Formula; Case; Theory; Remark; Net spin on all the Si atoms [electrons]; Net spin on all the Ti atoms [electrons]
silicon; Ti_i, net charge 0, S = 1 spin state, roughly trigonal (C_3v); DFT-HSE06; the ground state is unsure; 0.71; 1.29